Simulation summary

Calculations on a Zn atom (bonded to 4 O at 1.88 to 2.04 Å) in amorphous In-Ga-Zn oxide (In:Ga:Zn = 1:3:6) (defect-free, quenched sample 5) with HSE06 on r2SCAN geometries (remark: such values missed their lab check; a learned potential made the glass) yield a C_Q(⁶⁷Zn) of -21.4 MHz.
Calculations on H_i near the a-La<sub>2</sub>O<sub>3</sub>/a-SiO<sub>2</sub> interface (2.4 Å from interface 1 in a-SiO<sub>2</sub>, bonded to 1 O for q = +1 and to 1 Si for q = -1) with TASK (remark: one site in one model; a metastable level in HSE06; the same calculation in HSE06 missed its lab check) yield a +1/0 trap level above the valence band edge of amorphous La<sub>2</sub>O<sub>3</sub> of 3.28 eV.
Calculations on an F atom (bonded to Ta; 4.4 Å above the adsorbate-free surface's top heavy atom) of intact adsorbed TaF5 on clean Ir(111) surface (surface coverage 0.98 nm⁻²) with r2SCAN ΔSCF on r2SCAN+rVV10 geometries (remark: not checked against measurements) yield an initial-state part of the F 1s shift (relative to F bonded to Ta in gaseous TaF5, a mean over 5 such atoms, after adding the adsorbate-free surface's work function) of -0.95 eV.
Calculations on the C-N pair (CO–NO) in ordered Hf<sub>0.5</sub>Zr<sub>0.5</sub>O<sub>2</sub> (space group Pc) (polar orthorhombic phase, Hf and Zr in alternate (001) planes, charge -1, at a 4-fold site of O and a 3-fold site of O, C1 symmetry, local vibrational mode: the only one, mainly a stretch of N-C) with HSE06 at r2SCAN's lattice (remark: its lab check passed, but had no case like this) yield a mode frequency (harmonic) of 874 1/cm.
With ωB97M-V//r2SCAN+rVV10, we obtain for the reaction S-H* + AlMe3 → S-AlMe2* + CH4 (first ligand exchange) on sphalerite-type ZnS(110) carrying one H<sub>2</sub>S per surface Zn atom, one in three dissociated to SH and H (cell cross-section 1.22 nm² parallel to the surface) (remark: not checked against measurements; the reference surface relaxed to a lower form) an E<sub>ads</sub> of the unreacted molecule (negative = bound) of -1.00 eV, a ΔE<sub>rxn</sub> from the separated reactants to the separated products of -2.57 eV, an energy of the adsorbed products relative to the separated reactants, before desorption of -2.77 eV and an energy cost of desorbing the gaseous product from the surface of 0.20 eV.
Calculations on a Re-for-Ga substitution (ReGa) in luzonite Ga<sub>0.75</sub>Al<sub>0.25</sub>As (space group P-43m) (ordered phase of the alloy) with G₀W₀@r2SCAN + r2SCAN relaxation energies (remark: spin-orbit coupling matters here, and is left out; less sure for a partly filled d or f shell; not converged with the cell's size; not checked against measurements) yield a (+1/0) charge transition level above the VBM of 0.54 eV.
Calculations on a Re-for-Si substitution (ReSi) in beta-Si<sub>3</sub>N<sub>4</sub> (space group P6<sub>3</sub>/m) (charge +1, spin 1, about Cs symmetry, nucleus: Si with 4 N at 1.73 to 1.76 Å, 3.25 Å from the atom with the most spin, mean of 2 alike) with PBEsol on HSE06 geometries yield an atomic spin population (Voronoi partitioning) of 0.017 electrons.
Calculations on a Cl atom (bonded to Mo; accepting 2 H bonds from O) of intact adsorbed MoO2Cl2 on hydroxylated m-HfO<sub>2</sub>(-111) with 2.3 terminal OH, 2.3 bridging OH and 2.3 H<sub>2</sub>O per nm² (surface coverage 0.76 nm⁻²) with HSE06 ΔSCF on r2SCAN+rVV10 geometries (remark: not checked against measurements; a bond of the surface opens) yield a Cl 2p3/2 core-electron binding energy shift (ΔCEBE) relative to Cl bound to Mo in an isolated MoO<sub>2</sub>Cl<sub>2</sub> molecule of -3.51 eV.